We ran DFT (r2SCAN) on Mn hopping between interstitial positions in c-indium(III) oxide (path: the lowest for long-range travel, charge +2) (remark: the supercell may bias an open shell's anisotropy; not checked against measurements) and found that its dE_m/dε for in-plane biaxial strain, (001) plane (ε > 0 in tension, min. over orientations) is -115 meV/%, its rate of change of the diffusion barrier with equibiaxial tensile strain in the (001) plane, highest value over orientations is -10 meV/%, its lowest (signed) strain coefficient of the migration energy among orientations, under uniaxial tension along [110] is -85 meV/% and its upper limit over orientations of the slope of hopping barrier versus tensile strain, uniaxial loading along [110] is 47 meV/%. We ran HSE06 (relaxed in HSE06) on H interstitial in amorphous In-Ga-O (In:Ga = 1:1) (remark: a learned potential made the glass; not checked against measurements; the RPA puts such levels lower in energy) and found that its standard deviation σ over samples of the transition energy level ε(+1/-1), based on the energetically preferred site of each charge state, with q = -1 limited to hydride geometries is 0.08 eV. When a system of two uncharged Rb atoms in free space (pair potential normalized to the Coulomb repulsion of the bare nuclei, lowest electronic state obtained) is calculated with scalar-relativistic r²SCAN (remark: not checked against measurements), the interatomic screening function at 3.5 Å separation is -1.67e-05. When the N dopant at the O site of amorphous In-Zn-O with cation ratio In:Zn = 2:1 (on O site, pre-defect bond distances to Zn/In/In = 1.90/2.05/2.08 Å, EC − EF = 0, w.r.t. ½N₂ and ½O₂) is calculated with DD-PBE0 (remark: a learned potential made the glass; not checked against measurements, and a related check on crystals missed; a single hole may be bound too weakly; one site in one model), the E^f (q = 0) is 4.39 eV. We ran r²SCAN + a Boltzmann size-effect model on Al₃Os₂ (I4/mmm, tetragonal) ((110)-oriented single crystal, current direction [11̄0], completely diffuse boundary scattering at the surfaces) (remark: not checked against measurements; its bulk resistivity comes from a calculation that missed its lab check) and found that its square-wire resistivity at 295 K and 5 nm linewidth is 32.5 μΩ cm, its square-wire resistivity at 295 K and 10 nm linewidth is 21.3 μΩ cm and its square-wire resistivity at 295 K and 20 nm linewidth is 15.4 μΩ cm. We ran hybrid DFT (HSE06) on interstitial Zr (Zrᵢ) in silicon (lowest-energy configuration for each charge state) (remark: the spin is unsure) and found that its thermodynamic transition level ε(+2/+1) relative to the valence band maximum at a hydrostatic volumetric strain of -1.5% is 0.247 eV, its thermodynamic transition level ε(+2/+1) relative to the valence band maximum at a hydrostatic volumetric strain of +1.5% is 0.287 eV, its Ev-referenced +2/+1 charge-state transition energy at -2% biaxial strain in the (001) plane, most favourable orientation is 0.161 eV, its Ev-referenced +2/+1 charge-state transition energy at +2% biaxial strain in the (001) plane, most favourable orientation is 0.151 eV, its (+2/+1) charge transition level above the VBM at -1% strain under uniaxial stress along [110], most favorable defect orientation is 0.191 eV and its (+2/+1) charge transition level above the VBM at +1% strain under uniaxial stress along [110], most favorable defect orientation is 0.242 eV. We ran DFT (r2SCAN) on an extra Li atom in amorphous SiOₓ with x = 1.75 (EF at midgap) (remark: not checked against measurements; the glass is a bond-switching model) and found that its most stable charge state is 1 e. When the dissociation of adsorbed CHNH₂ into adsorbed CNH₂ and H on Mo(321) is calculated with optB88-vdW//rev-vdW-DF2 (remark: not checked against measurements), the reaction energy with each species adsorbed separately is -0.70 eV. We ran DD-RSH-CAM on a P substitutional on Y (P_Y) in cubic yttria (24d site, 6-fold O coordination, mean distance 2.28 Å) (remark: a further charge may be stable) and found that its maximum stable charge state, q_max is 2 e and its lowest stable charge state is 0.00 e. When the gas-phase reaction Sc(nPr)3 → ScH(nPr)2 + propene is calculated with transition-state theory on ωB97M(2)//PBE0-D3(BJ) (remark: not checked against measurements; the saddle lies below the separated products), the common logarithm of the unimolecular rate coefficient in the high-pressure limit (s⁻¹), 200 °C is 4.6, the common logarithm of the unimolecular rate coefficient in the high-pressure limit (s⁻¹), 300 °C is 6.1 and the common logarithm of the unimolecular rate coefficient in the high-pressure limit (s⁻¹), 400 °C is 7.2. We ran DFT (PBEsol) on randomly placed interstitial N atoms in tungsten (Im3̄m, cubic) (12.0 for every 100 atomic sites of the perfect crystal) and found that its mass per unit volume is 18.8 g/cm^3 and its volume change relative to the perfect crystal with the same number of lattice sites (uncertainty at least 0.5 percentage points) is 5.5 %. When a free pair of neutral nitrogen and neon atoms (head-on impact, CM-frame energies, lowest electronic state obtained) is calculated with scalar-relativistic Hartree-Fock (remark: not checked against measurements), the minimum approach distance at an energy of 1 eV is 1.915 Å, the minimum approach distance at an energy of 3 eV is 1.620 Å, the minimum approach distance at an energy of 10 eV is 1.167 Å, the minimum approach distance at an energy of 30 eV is 0.850 Å, the minimum approach distance at an energy of 100 eV is 0.614 Å and the minimum approach distance at an energy of 300 eV is 0.4366 Å. When an H atom (of a hydroxyl; nearest O at 1.013 and 1.61 Å; its O has Ga at 2.01 Å (which has 4 O), Zn at 2.07 Å (4 O), In at 2.27 Å (5 O)) at interstitial H (charge +1; as a hydroxyl; nearest metals Ga at 2.4 Å, In at 2.6 Å, In at 2.6 Å, Zn at 2.7 Å and Zn at 2.9 Å) in amorphous In-Ga-Zn-O (In:Ga:Zn = 1:3:6) is calculated with LAK on r²SCAN geometries (remark: such values missed their lab check, which had only other elements; a learned potential made the glass), the nuclear quadrupole coupling constant C_Q of ²H is 0.159 MHz and the η (EFG) is 0.03. We ran r²SCAN ΔSCF on interstitial B (Bᵢ) in monoclinic hafnia (charge +1, atom: O with 1 B at 1.41 Å and 3 Hf at 2.15 to 2.30 Å, 1.4 Å from the defect) (remark: such values missed their lab check) and found that its oxygen 1s core-electron binding energy minus its value at the same site in the defect-free lattice is 2.06 eV, its O 1s XPS chemical shift vs. the mean of all oxygen sites in the defect-free crystal is 1.82 eV, its initial-state component of the oxygen 1s XPS chemical shift, referenced to the same crystallographic site in the defect-free host is 1.72 eV and its final-state relaxation contribution to the O 1s BE shift from the perfect-lattice value at the same site is 0.34 eV. We ran DFT (r2SCAN) on Pca2_1 Hf₀.₅Zr₀.₅O₂:Sn with 6.25% Sn on the cation sublattice and 3.12% uncompensated O vacancies on the O sublattice (cell and ions relaxed to zero stress, single Hf₁₅Zr₁₅Sn₂O₆₂ SQS cell, single-domain state, 1 along the long axis, 3 along P measured from the fluorite phase) (remark: not checked against measurements) and found that its elastic stiffness constant C44 is 82 GPa, its elastic stiffness constant C55 is 79 GPa and its elastic stiffness constant C66 is 106 GPa. We ran r²SCAN+rVV10 on r²SCAN geometries on one excess Ga atom in amorphous carbon hydrogenated to 36 at.% H (mean of per-cell minimum-energy sites) (remark: not checked against measurements; the glass is a bond-switching model; charge or spin leaves the guest in some cells) and found that its (0/+) CTL above the VBM is 0.49 eV. We ran optB88-vdW//rev-vdW-DF2 on the surface reaction CH₂CNH_ads → CH₂CN_ads + H_ads on NiSi(111), Ni/Si termination (remark: the same calculation in rev-vdW-DF2 missed its lab check; the surface itself rearranges) and found that its activation energy from the adsorbed reactant is 1.44 eV and its transition-state energy referenced to the vapour-phase reactant is -1.17 eV. When a free pair of neutral nitrogen and hafnium atoms (lowest-lying state found, unrestricted orbitals) is calculated with scalar-relativistic r²SCAN, the ⟨S²⟩(R = 1.1 Å) is 0.75, the ⟨S²⟩(R = 1.2 Å) is 0.75, the ⟨S²⟩(R = 1.3 Å) is 0.75, the ⟨S²⟩(R = 1.4 Å) is 0.75 and the ⟨S²⟩(R = 1.5 Å) is 0.76. We ran transition-state theory on ωB97M-V//r²SCAN+rVV10 on HfCl4 adsorbed on a full inhibitor layer of ethanol (bound by EtOH + OH* → C2H5O* + H2O; 4.5 per nm²) on hydroxylated monoclinic ZrO₂(1̄11) facet bearing 4.5 bridging OH groups per square nanometer (surface cell area 1.33 nm²) (remark: not checked against measurements; with estimated vibrations) and found that its lg(k_des/s⁻¹), molecular desorption, T = 150 °C is 11.6 and its lg(k_des/s⁻¹), molecular desorption, T = 250 °C is 12.5. When the reaction Al-N + HF → Al-F + H-N of one molecule with one Al-N bond in amorphous-phase AlN (one reaction site selected for a low transition state, bond length 2.04 Å, 4 N on the attacked Al, 4 Al on the leaving N, angles to that bond at N of 87°, 114° and 116°) is calculated with PBE0-D3(BJ) on r²SCAN+rVV10 geometries (remark: a learned potential made the glass), the calculated supercell bandgap at the Γ point prior to insertion of the molecule is 4.21 eV. When an O atom (bonded to 3 In; 2.47 Å from the defect) at an O vacancy holding two H (charge +2; as one H on metal and a hydroxyl; the missing O was bonded to 3 In; nearest metals In at 1.8 Å, In at 2.5 Å, In at 2.7 Å, Zn at 3.3 Å and In at 3.5 Å) in amorphous In-Ga-Zn-O (In:Ga:Zn = 3:1:1) is calculated with LAK on r²SCAN geometries (remark: such values missed their lab check; a learned potential made the glass), the ¹⁷O quadrupolar coupling constant C_Q is 4.37 MHz. We ran DFT (PBEsol) on LaLuO₃ with the perovskite structure ((001)-oriented film under +3% biaxial strain, space group P21/m, pseudocubic setting with a ≤ b) (remark: the same calculation in r2SCAN+rVV10 missed its lab check; r2SCAN+rVV10 missed a lab check of how strain shifts anatase's soft mode) and found that its a-axis soft-mode frequency is 70 cm⁻¹, its soft-mode frequency along the b axis is 69 cm⁻¹, its soft-mode wavenumber along c is 121 cm⁻¹, its relative weight of the soft mode in the phonon part of the permittivity (E ∥ a) is 0.20, its fraction of the b-axis ionic permittivity due to the soft mode is 0.36 and its soft-mode dielectric strength normalised to the sum over all polar phonons (E ∥ c) is 0.13. When Al(C₂H₅)₃ adsorbed on RhAl(110) exposing both Al and Rh atoms is calculated with optB88-vdW//rev-vdW-DF2 (remark: the same calculation in rev-vdW-DF2 missed its lab check), the energy of adsorption (negative = exothermic) is -1.72 eV and the formation energy w.r.t. Al(s) + CH₄(g) + H₂(g) is 2.48 eV. When (Y + Ta)-doped rutile TiO₂ (8-f.u. cell, Ti sites substituted with 1 Y and 1 Ta) (most stable of the configurations tested, unstressed, monoclinic Cm) is calculated with r²SCAN+rVV10 (remark: not checked against measurements), the effective coordination number of Y is 6, the maximum Y displacement from the ideal position is 0.01 Å, the average bond length at the Ta sites is 1.981 Å, the shortest nearest-neighbour bond length at Ta sites is 1.941 Å, the effective coordination number of Ta is 5.9 and the maximum Ta displacement from the ideal position is 0.09 Å.